orthorhombic GaSbTe [Pnma] (temperature: 600, bands: hse06, carriers: electrons, doping: 19) was studied in phonons at Γ and the response to a field (r2SCAN+rVV10), where its ε$_{s}$ (AMSET input) equals 13.9 and its effective polar optical phonon energy equals 22 meV.
Within phonons at Γ and the response to a field (r2SCAN), tetragonal SnO (temperature: 900, bands: hse06, carriers: electrons, doping: 19) is found to have an ε$_{s}$ (AMSET input) of 17.8 and an effective polar optical phonon energy of 58 meV.
Within phonons at Γ and the response to a field (r2SCAN), tetragonal AgCu$_{2}$TaTe$_{4}$ [P$\bar{4}$2m] (temperature: 600, bands: hse06, carriers: electrons, doping: 19) is found to have an ε$_{s}$ (AMSET input) of 8.1 and an effective polar optical phonon energy of 15 meV.
SnGeSe4 [P4122] (temperature: 900, bands: hse06, carriers: holes, doping: 19) was studied in phonons at Γ and the response to a field (r2SCAN), where its ε$_{s}$ (AMSET input) equals 19.0 and its effective polar optical phonon energy equals 24 meV.
Within phonons at Γ and the response to a field (r2SCAN), trigonal Mg$_{2}$ZnSbAs [P3m1] (temperature: 300, bands: hse06, carriers: electrons, doping: 19) is found to have an ε$_{s}$ (AMSET input) of 27.7 and an effective polar optical phonon energy of 27 meV.
Within phonons at Γ and the response to a field (r2SCAN+rVV10), rhombohedral Tl$_{3}$AsS$_{3}$ [R3m] (temperature: 600, bands: hse06, carriers: electrons, doping: 19) is found to have an ε$_{s}$ (AMSET input) of 22.4 and an effective polar optical phonon energy of 18 meV.
hexagonal KSnSb [P6$_{3}$mc] (temperature: 300, bands: hse06, carriers: electrons, doping: 19) was studied in phonons at Γ and the response to a field (r2SCAN+rVV10), where its ε$_{s}$ (AMSET input) equals 11.9 and its effective polar optical phonon energy equals 17 meV.
monoclinic Ga$_{4}$Ge$_{3}$SiO$_{8}$N$_{4}$ [P2] (temperature: 300, bands: hse06, carriers: electrons, doping: 19) was studied in phonons at Γ and the response to a field (r2SCAN), where its ε$_{s}$ (AMSET input) equals 10.9 and its effective polar optical phonon energy equals 80 meV.
Within phonons at Γ and the response to a field (r2SCAN), stannite-type Cu$_{2}$HgSiTe$_{4}$ (temperature: 600, bands: hse06, carriers: electrons, doping: 19) is found to have an ε$_{s}$ (AMSET input) of 17.4 and an effective polar optical phonon energy of 12 meV.
Within phonons at Γ and the response to a field (r2SCAN+rVV10), monoclinic Se$_{11}$S [P2] (temperature: 600, bands: hse06, carriers: holes, doping: 19) is found to have an ε$_{s}$ (AMSET input) of 11.1 and an effective polar optical phonon energy of 17 meV.
Within phonons at Γ and the response to a field (r2SCAN+rVV10), rhombohedral GaAsSe [R$\bar{3}$m] (temperature: 600, bands: hse06, carriers: electrons, doping: 19) is found to have an ε$_{s}$ (AMSET input) of 9.9 and an effective polar optical phonon energy of 26 meV.
Within phonons at Γ and the response to a field (r2SCAN+rVV10), cubic Mg$_{6}$As$_{3}$P [Ia$\bar{3}$] is found to have an ε$_{s}$ (AMSET input) of 11.4 and an effective polar optical phonon energy of 40 meV.
Within phonons at Γ and the response to a field (r2SCAN+rVV10), hexagonal Cs$_{2}$KSb [P6$_{3}$/mmc] (temperature: 600, bands: hse06, carriers: holes, doping: 19) is found to have an ε$_{s}$ (AMSET input) of 9.9 and an effective polar optical phonon energy of 12 meV.
monoclinic Be$_{2}$Sn$_{2}$AsP$_{3}$ [C2] was studied in phonons at Γ and the response to a field (r2SCAN), where its ε$_{s}$ (AMSET input) equals 12.1 and its effective polar optical phonon energy equals 36 meV.
monoclinic SbSe [P2$_{1}$/m] (temperature: 600, bands: hse06, carriers: electrons, doping: 19) was studied in phonons at Γ and the response to a field (r2SCAN+rVV10), where its ε$_{s}$ (AMSET input) equals 103.6 and its effective polar optical phonon energy equals 17 meV.
orthorhombic ZnSb$_{2}$ [Pna2$_{1}$] (temperature: 600, bands: hse06, carriers: electrons, doping: 19) was studied in phonons at Γ and the response to a field (r2SCAN+rVV10), where its ε$_{s}$ (AMSET input) equals 13.5 and its effective polar optical phonon energy equals 19 meV.
Within phonons at Γ and the response to a field (r2SCAN+U), tetragonal Cu$_{4}$GeO$_{4}$ [I$\bar{4}$m2] (temperature: 300, bands: hse06, carriers: holes, doping: 19) is found to have an ε$_{s}$ (AMSET input) of 6.2 and an effective polar optical phonon energy of 43 meV.
tetragonal AuAlTe$_{2}$ [I$\bar{4}$2d] (temperature: 600, bands: hse06, carriers: electrons, doping: 19) was studied in phonons at Γ and the response to a field (r2SCAN+rVV10), where its ε$_{s}$ (AMSET input) equals 13.7 and its effective polar optical phonon energy equals 12 meV.
KBaBi [Pnma] (temperature: 600, bands: hse06, carriers: electrons, doping: 19) was studied in phonons at Γ and the response to a field (r2SCAN), where its ε$_{s}$ (AMSET input) equals 17.1 and its effective polar optical phonon energy equals 11 meV.
Within phonons at Γ and the response to a field (r2SCAN+rVV10), rhombohedral Ge$_{5}$Te$_{3}$SeS [R3m] (temperature: 300, bands: hse06, carriers: electrons, doping: 19) is found to have an ε$_{s}$ (AMSET input) of 98.9 and an effective polar optical phonon energy of 21 meV.
Within phonons at Γ and the response to a field (r2SCAN+rVV10), cubic La$_{3}$Cu$_{3}$Bi$_{4}$ [I$\bar{4}$3d] (temperature: 300, bands: hse06, carriers: holes, doping: 19) is found to have an ε$_{s}$ (AMSET input) of 30.5 and an effective polar optical phonon energy of 15 meV.
Cu4CdZnSn2S8 [P-42m] was studied in phonons at Γ and the response to a field (r2SCAN), where its ε$_{s}$ (AMSET input) equals 12.5 and its effective polar optical phonon energy equals 33 meV.
orthorhombic Cu$_{2}$SiTe$_{3}$ [Cmc2$_{1}$] (temperature: 900, bands: hse06, carriers: holes, doping: 19) was studied in phonons at Γ and the response to a field (r2SCAN), where its ε$_{s}$ (AMSET input) equals 13.7 and its effective polar optical phonon energy equals 30 meV.
Within phonons at Γ and the response to a field (r2SCAN+rVV10), triclinic Pb$_{4}$AsP$_{3}$ [P$\bar{1}$] is found to have an ε$_{s}$ (AMSET input) of 18.6 and an effective polar optical phonon energy of 22 meV.
Within phonons at Γ and the response to a field (r2SCAN+rVV10), cubic AcAs [Fm$\bar{3}$m] (temperature: 300, bands: hse06, carriers: holes, doping: 19) is found to have an ε$_{s}$ (AMSET input) of 39.7 and an effective polar optical phonon energy of 22 meV.
cubic GaAl$_{3}$Sb$_{4}$ [P$\bar{4}$3m] was studied in phonons at Γ and the response to a field (r2SCAN+rVV10), where its ε$_{s}$ (AMSET input) equals 12.5 and its effective polar optical phonon energy equals 35 meV.
hexagonal Lu$_{2}$Al$_{3}$C$_{3}$N [P6$_{3}$/mmc] (temperature: 900, bands: hse06, carriers: electrons, doping: 19) was studied in phonons at Γ and the response to a field (r2SCAN), where its ε$_{s}$ (AMSET input) equals 74.8 and its effective polar optical phonon energy equals 59 meV.
monoclinic As$_{2}$Te$_{3}$ (temperature: 300, carriers: holes, doping: 19) was studied in phonons at Γ and the response to a field (r2SCAN+rVV10), where its ε$_{s}$ (AMSET input) equals 90.3 and its effective polar optical phonon energy equals 16 meV.
Within phonons at Γ and the response to a field (r2SCAN), Ga5Sb4P [I-4] (temperature: 900, bands: hse06, carriers: holes, doping: 19) is found to have an ε$_{s}$ (AMSET input) of 15.7 and an effective polar optical phonon energy of 32 meV.
rhombohedral InSbTeSe$_{2}$ [R3m] (temperature: 900, bands: hse06, carriers: holes, doping: 19) was studied in phonons at Γ and the response to a field (r2SCAN), where its ε$_{s}$ (AMSET input) equals 54.8 and its effective polar optical phonon energy equals 19 meV.
Within phonons at Γ and the response to a field (r2SCAN+rVV10), rhombohedral Sn$_{2}$SbTe$_{2}$ [R3m] (temperature: 300, bands: hse06, carriers: electrons, doping: 19) is found to have an ε$_{s}$ (AMSET input) of 111.1 and an effective polar optical phonon energy of 15 meV.
monoclinic AuS [P2$_{1}$/c] (temperature: 600, bands: hse06, carriers: holes, doping: 19) was studied in phonons at Γ and the response to a field (r2SCAN+rVV10), where its ε$_{s}$ (AMSET input) equals 16.7 and its effective polar optical phonon energy equals 14 meV.